Calculated properties

ZrFeCoAl (F-43m, No. 216) by HSE06 hybrid DFT → calculated energy band gap 0.00 eV
Co3Ni5 (Cmmm, No. 65) by r2SCAN meta-GGA → saturation magnetization 1.28 T, Fermi-level spin polarization -66 %